sublimation Al2(C8H15N2)2(Me)4(s) → Al2(C8H15N2)2(Me)4(g) (C8H15N2 has SMILES CC(C)(C)N=C1CCC[N-]1), P21/c molecular crystal with 4 formula units in the primitive unit cell | rev-vdW-DF2 (remark: this method missed its lab check on differences between like compounds; this functional's sublimation energies depend on the pseudopotentials) | magnitude of the static lattice energy (vibrations neglected) 147.5 kJ mol⁻¹ | enthalpy of sublimation at 298 K, estimated as the static sublimation energy minus 2RT 142.5 kJ mol⁻¹ | cohesive energy of the crystal relative to unrelaxed molecules 154.4 kJ mol⁻¹ | single-molecule energy change on optimisation in vacuo from the solid-state geometry -6.9 kJ mol⁻¹
sublimation 1/2 Cu2(C9H19N2O)2(s) → CuC9H19N2O(g) (C9H19N2O has SMILES CCOC(=NC(C)C)[N-]C(C)C), P21/c molecular crystal with 2 formula units in the primitive unit cell | r2SCAN+rVV10//rev-vdW-DF2 (remark: the same calculation in rev-vdW-DF2 missed its lab check on differences between like compounds) | magnitude of the static lattice energy (vibrations neglected) 330.0 kJ mol⁻¹ | sublimation enthalpy ΔH_sub at 298 K 323.2 kJ mol⁻¹
the sublimation Nb2Cl10(s) → Nb2Cl10(g), molecular crystal, space group P21/c, 2 formula units per primitive cell | rev-vdW-DF2 (remark: this method missed its lab check on differences between like compounds; this functional's sublimation energies depend on the pseudopotentials) | magnitude of the static lattice energy (vibrations neglected) 121.6 kJ mol⁻¹ | sublimation enthalpy ΔH_sub at 298 K 116.6 kJ mol⁻¹ | cohesive energy of the crystal relative to unrelaxed molecules 122.0 kJ mol⁻¹ | single-molecule energy change on optimisation in vacuo from the solid-state geometry -0.4 kJ mol⁻¹
transfer of 2 Be(BH4)2 units from the solid to the gas phase as Be2B4H16, chain structure, I41cd, Z = 8 (primitive cell) | r2SCAN-D4//rev-vdW-DF2 (remark: the same calculation in rev-vdW-DF2 missed its lab check on differences between like compounds) | magnitude of the static lattice energy (vibrations neglected) 99.2 kJ mol⁻¹ | sublimation enthalpy ΔH_sub at 298 K 93.0 kJ mol⁻¹
crystalline GeH4, crystalline molecular solid of P212121 symmetry, 4 formula units per primitive unit cell | r2SCAN-D4//rev-vdW-DF2 (remark: the same calculation in rev-vdW-DF2 missed its lab check on differences between like compounds) | magnitude of the static lattice energy (vibrations neglected) 17.4 kJ mol⁻¹ | sublimation enthalpy ΔH_sub at 298 K 12.7 kJ mol⁻¹ | D4 term of the sublimation energy excluding zero-point and thermal effects 10.5 kJ mol⁻¹
solid Zr(C5H15N2Si)3Cl (C5H15N2Si has SMILES CN(C)[N-][Si](C)(C)C), molecular crystal, space group P21/c, 4 formula units per primitive cell | r2SCAN+rVV10//rev-vdW-DF2 (remark: the same calculation in rev-vdW-DF2 missed its lab check on differences between like compounds) | magnitude of the static lattice energy (vibrations neglected) 139.8 kJ mol⁻¹ | enthalpy of sublimation at 298 K, estimated as the static sublimation energy minus 2RT 134.8 kJ mol⁻¹
sublimation of solid Mo2(O2CCF3)4 to gaseous Mo2(O2CCF3)4, molecular crystal, space group P-1, Z = 1 in the primitive cell | r2SCAN-D4//rev-vdW-DF2 (remark: the same calculation in rev-vdW-DF2 missed its lab check on differences between like compounds) | magnitude of the static lattice energy (vibrations neglected) 141.9 kJ mol⁻¹ | sublimation enthalpy ΔH_sub at 298 K 135.4 kJ mol⁻¹ | D4 term of the sublimation energy excluding zero-point and thermal effects 71.1 kJ mol⁻¹
solid Co(iPr-amd)2, molecular crystal, space group C2/c, 2 formula units per primitive cell, an ordered model of a disordered crystal | r2SCAN+rVV10//rev-vdW-DF2 (remark: the same calculation in rev-vdW-DF2 missed its lab check on differences between like compounds) | magnitude of the static lattice energy (vibrations neglected) 127.2 kJ mol⁻¹ | sublimation enthalpy ΔH_sub at 298 K 123.2 kJ mol⁻¹
solid Cu2(C6H10)2(C2O4) (C6H10 has SMILES CCC#CCC, C2O4 has SMILES O=C([O-])C(=O)[O-]), P21/c molecular crystal with 2 formula units in the primitive unit cell | r2SCAN+rVV10//rev-vdW-DF2 (remark: the same calculation in rev-vdW-DF2 missed its lab check on differences between like compounds) | magnitude of the static lattice energy (vibrations neglected) 190.0 kJ mol⁻¹ | sublimation enthalpy ΔH_sub at 298 K 186.2 kJ mol⁻¹
solid Mo(C9H15N2Si)2O2 (C9H15N2Si has SMILES Cc1cccc([N-][Si](C)(C)C)n1), P21/c molecular crystal with 4 formula units in the primitive unit cell | r2SCAN-D4//rev-vdW-DF2 (remark: the same calculation in rev-vdW-DF2 missed its lab check on differences between like compounds) | magnitude of the static lattice energy (vibrations neglected) 151.8 kJ mol⁻¹ | enthalpy of sublimation at 298 K, estimated as the static sublimation energy minus 2RT 146.9 kJ mol⁻¹ | D4 term of the sublimation energy excluding zero-point and thermal effects 96.7 kJ mol⁻¹
sublimation 1/2 Ga2(C8H14BO)2(tBu)4(s) → GaBC16H32O(g) (C8H14BO has SMILES [O-]B1C2CCCC1CCC2), molecular crystal, space group P1, 1 formula unit per primitive cell | rev-vdW-DF2 (remark: this method missed its lab check on differences between like compounds; this functional's sublimation energies depend on the pseudopotentials) | magnitude of the static lattice energy (vibrations neglected) 170.7 kJ mol⁻¹ | enthalpy of sublimation at 298 K, estimated as the static sublimation energy minus 2RT 165.7 kJ mol⁻¹
solid Zn4(C4H10NO)3(OMe)(Me)4 (C4H10NO has SMILES CCN([O-])CC), molecular crystal, space group R3, 1 formula unit per primitive cell | PBE0-D4//rev-vdW-DF2 (remark: the same calculation in rev-vdW-DF2 missed its lab check on differences between like compounds) | magnitude of the static lattice energy (vibrations neglected) 120.8 kJ mol⁻¹ | sublimation enthalpy ΔH_sub at 298 K 117.5 kJ mol⁻¹ | D4 term of the sublimation energy excluding zero-point and thermal effects 140.4 kJ mol⁻¹
sublimation Zr2(C8H13O3)2(OiPr)6(s) → Zr2(C8H13O3)2(OiPr)6(g) (C8H13O3 has SMILES CC([O-])=CC(=O)OC(C)(C)C), P-1 molecular crystal with 2 formula units in the primitive unit cell | PBE0-D4//rev-vdW-DF2 (remark: the same calculation in rev-vdW-DF2 missed its lab check on differences between like compounds) | magnitude of the static lattice energy (vibrations neglected) 150.1 kJ mol⁻¹ | sublimation enthalpy ΔH_sub at 298 K 147.2 kJ mol⁻¹ | D4 term of the sublimation energy excluding zero-point and thermal effects 180.1 kJ mol⁻¹
sublimation 1/2 Al2(C9H10NO)2(Me)4(s) → AlC11H16NO(g) (C9H10NO has SMILES [O-]C1CCCc2cccnc21), molecular crystal, space group C2, 1 formula unit per primitive cell, an ordered model of a disordered crystal | r2SCAN+rVV10//rev-vdW-DF2 (remark: the same calculation in rev-vdW-DF2 missed its lab check on differences between like compounds) | magnitude of the static lattice energy (vibrations neglected) 166.5 kJ mol⁻¹ | enthalpy of sublimation at 298 K, estimated as the static sublimation energy minus 2RT 161.5 kJ mol⁻¹
solid Ti(C4H10Se)2Cl4 (C4H10Se has SMILES CC[Se]CC), P21/c molecular crystal with 4 formula units in the primitive unit cell | r2SCAN-D4//rev-vdW-DF2 (remark: the same calculation in rev-vdW-DF2 missed its lab check on differences between like compounds) | magnitude of the static lattice energy (vibrations neglected) 118.2 kJ mol⁻¹ | enthalpy of sublimation at 298 K, estimated as the static sublimation energy minus 2RT 113.2 kJ mol⁻¹ | D4 term of the sublimation energy excluding zero-point and thermal effects 68.4 kJ mol⁻¹
sublimation Zn4(OtBu)4(Et)4(s) → Zn4(OtBu)4(Et)4(g), molecular crystal in P-1 with Z = 2 in the primitive cell, ordered approximant of a disordered structure | rev-vdW-DF2 (remark: this method missed its lab check on differences between like compounds; this functional's sublimation energies depend on the pseudopotentials) | magnitude of the static lattice energy (vibrations neglected) 145.6 kJ mol⁻¹ | enthalpy of sublimation at 298 K, estimated as the static sublimation energy minus 2RT 140.7 kJ mol⁻¹ | cohesive energy of the crystal relative to unrelaxed molecules 152.1 kJ mol⁻¹ | single-molecule energy change on optimisation in vacuo from the solid-state geometry -6.5 kJ mol⁻¹
sublimation 1/2 Ga2(C6H9F3NO)2(Me)4(s) → GaC8F3H15NO(g) (C6H9F3NO has SMILES CC(C)(C)N=C([O-])C(F)(F)F), ordered model of a disordered molecular solid, space group P21/c, 2 formula units in the primitive cell, assumed isostructural with the aluminum analog | r2SCAN+rVV10//rev-vdW-DF2 (remark: the same calculation in rev-vdW-DF2 missed its lab check on differences between like compounds) | magnitude of the static lattice energy (vibrations neglected) 93.7 kJ mol⁻¹ | enthalpy of sublimation at 298 K, estimated as the static sublimation energy minus 2RT 88.8 kJ mol⁻¹
solid Zr(C5H5)2(CH3Se)2 (CH3Se has SMILES C[Se-]), molecular crystal, space group P41212, 4 formula units per primitive cell, hypothetical packing copied from the Hf analogue | r2SCAN+rVV10//rev-vdW-DF2 (remark: the same calculation in rev-vdW-DF2 missed its lab check on differences between like compounds) | magnitude of the static lattice energy (vibrations neglected) 127.9 kJ mol⁻¹ | enthalpy of sublimation at 298 K, estimated as the static sublimation energy minus 2RT 123.0 kJ mol⁻¹
solid Ni(C4H7N2O2)2 (C4H7N2O2 has SMILES CC(=N[O-])C(C)=NO), molecular crystal, space group C2/c | r2SCAN+rVV10//rev-vdW-DF2 (remark: the same calculation in rev-vdW-DF2 missed its lab check on differences between like compounds; the crystal has an imaginary mode) | magnitude of the static lattice energy (vibrations neglected) 169.1 kJ mol⁻¹ | sublimation enthalpy ΔH_sub at 298 K 163.0 kJ mol⁻¹
solid C8H24N4O4Si (SMILES CN(C)O[Si](ON(C)C)(ON(C)C)ON(C)C), P21/c molecular crystal with 4 formula units in the primitive unit cell | r2SCAN-D4//rev-vdW-DF2 (remark: the same calculation in rev-vdW-DF2 missed its lab check on differences between like compounds) | magnitude of the static lattice energy (vibrations neglected) 102.0 kJ mol⁻¹ | enthalpy of sublimation at 298 K, estimated as the static sublimation energy minus 2RT 97.0 kJ mol⁻¹ | D4 term of the sublimation energy excluding zero-point and thermal effects 60.0 kJ mol⁻¹
solid Hf(hmds)(C5H5)Cl2, molecular crystal, space group P-1, Z = 2 in the primitive cell, hypothetical structure based on the Ti analogue | r2SCAN+rVV10//rev-vdW-DF2 (remark: the same calculation in rev-vdW-DF2 missed its lab check on differences between like compounds) | magnitude of the static lattice energy (vibrations neglected) 122.2 kJ mol⁻¹ | enthalpy of sublimation at 298 K, estimated as the static sublimation energy minus 2RT 117.3 kJ mol⁻¹
solid Ga(py)Cl2H, P-1 molecular crystal with 4 formula units in the primitive unit cell | PBE0-D4//rev-vdW-DF2 (remark: the same calculation in rev-vdW-DF2 missed its lab check on differences between like compounds) | magnitude of the static lattice energy (vibrations neglected) 115.5 kJ mol⁻¹ | enthalpy of sublimation at 298 K, estimated as the static sublimation energy minus 2RT 110.5 kJ mol⁻¹ | D4 term of the sublimation energy excluding zero-point and thermal effects 89.4 kJ mol⁻¹
solid C12H27B (SMILES CC(C)(C)B(C(C)(C)C)C(C)(C)C), molecular crystal, space group P63 | PBE0-D4//rev-vdW-DF2 (remark: the same calculation in rev-vdW-DF2 missed its lab check on differences between like compounds) | magnitude of the static lattice energy (vibrations neglected) 60.6 kJ mol⁻¹ | sublimation enthalpy ΔH_sub at 298 K 57.6 kJ mol⁻¹ | D4 term of the sublimation energy excluding zero-point and thermal effects 75.6 kJ mol⁻¹
the sublimation Ga2(hmds)2(Me)2(NH2)2(s) → Ga2(hmds)2(Me)2(NH2)2(g), molecular crystal, space group P21/c, 2 formula units per primitive cell | r2SCAN+rVV10//rev-vdW-DF2 (remark: the same calculation in rev-vdW-DF2 missed its lab check on differences between like compounds) | magnitude of the static lattice energy (vibrations neglected) 155.5 kJ mol⁻¹ | enthalpy of sublimation at 298 K, estimated as the static sublimation energy minus 2RT 150.5 kJ mol⁻¹